Task: estimate the a model fitted to full electron-phonon transport (PBEsol, on bands fitted to HSE06's, with spin-orbit coupling) result for ScNaS2 (P63/mmc) (carriers: holes).
Answer: highest direction-averaged hole power factor (PF), modeled by a fit to full matrix elements 3.5 μW/(cm K²)

Task: estimate the r2SCAN+rVV10 result for VLiCs2O4 (Cmc21).
Answer: formation energy per atom -2.50 eV atom⁻¹

Q: What does r²SCAN give for Li5As2 (R-3m)?
A: The D_calc is 2.74 g/cm3, the formation energy with respect to competing phases is 67 meV per atom, the atomization energy per atom is 2.67 eV atom⁻¹ and the density of states at the Fermi level is 0.42 per eV per atom.

Q: What does r²SCAN give for CdHfC3N6 (P-6c2) (remark: without LO-TO splitting)?
A: The ω_max(Γ) is 2274 1/cm.

Q: What does phonons alone in r2SCAN, at 300 K give for InMgLu (P-62m)?
A: The electron λ_mfp (300 K, r2SCAN) is 26.0 nm.

Q: What does HSE give for InTeCl (Pnnm)?
A: The calculated Eg^dir is 2.45 eV.

Task: estimate the r²SCAN result for NaPF6 (R-3m) (remark: without LO-TO splitting).
Answer: ω_max(Γ) 815 1/cm

Q: What does GGA-PBEsol give for spinel Ti2CuS4 (Fd-3m)?
A: The formation energy per atom is -1.23 eV atom⁻¹.

Task: estimate the r²SCAN result for Li3PS4 (I-42m).
Answer: atomic volume 19.5 A^3/atom

Task: estimate the r²SCAN result for Ru3ULa2 (P63/mmc).
Answer: atomic volume 21.0 A^3/atom

Q: What does GGA-PBE give for Fe3Rh2Ga (P-3m1)?
A: The lowest intraband plasma frequency over all polarization directions is 3.74 eV, the highest Drude plasma frequency along any direction is 4.08 eV, the root mean square Fermi velocity is 5.87 10⁵ m/s, the resistivity–mean free path product is 20.8 10⁻¹⁶ Ω m², the ρλ along the best axis is 20.1 10⁻¹⁶ Ω m² and the ρ0λ along the worst transport axis is 22.2 10⁻¹⁶ Ω m².

Task: estimate the GGA-PBEsol result for ScGeAsS2 (Pmn21) (temperature: 300).
Answer: κL in the highest-conductivity direction (BTE, PBEsol, 300 K) 9.71 W/(m K), smallest principal value of the PBEsol lattice thermal conductivity tensor at 300 K 2.23 W/(m K), lattice thermal conductivity anisotropy ratio (max/min) at 300 K in PBEsol 4.4, κl,avg (300 K, isotopically pure, BTE, PBEsol) 5.67 W/(m K), average phonon linewidth-to-frequency ratio at 300 K from the Boltzmann transport equation with PBEsol 1.3 % and Λ50 (PBEsol phonon BTE, 300 K) 35.5 nm